TASK run on ZnCr2SnO6 (R3), neutral Cr-on-Sn antisite defect, calculated in a cell of 40 atoms finished: net spin magnetic moment per cell = 26 Bohr magnetons, maximum local spin moment = 3.093 Bohr magnetons
DFT (PBEsol) run on NbW2Mo3 (Cmmm) (remark: without LO-TO splitting) finished: highest-frequency Γ mode without LO–TO splitting = 267 cm-1
DFT (r2SCAN) run on ZrP2O6F2, neutral O vacancy in a sheet, 33-atom cell (remark: doubtful) finished: CBM depth below vacuum = 3.64 eV
DFT (r2SCAN) run on B5N4As (Imm2), substitutional Zn on the B site (next to 3 N), substituted fraction x = 1/25 (remark: doubtful: the cell isn't fully relaxed) finished: substitution energy = 2.20 eV